Simulation summary

* CuCl(ads) → Cu(ads) + Cl(ads) on Al-terminated θ-CuAl$_2$(001) with a preadsorbed Cu coverage of 5.5 nm⁻², 1.46 nm² of surface per periodic cell: rev-vdW-DF2 (remark: the layer has a lower arrangement that the search missed; the surface itself rearranges; the layer rearranges into a lower form than its reference; a lower path, on which other bonds change too, may exist) Cu-Cl bond length in the transition state (breaking bond) 3.03 angstrom, absolute value of the transition-state imaginary frequency, frozen slab 60 cm^-1, net Bader charge of the adsorbate at the transition state -1.34 e, zero-point energy correction to the forward activation energy -0.01 eV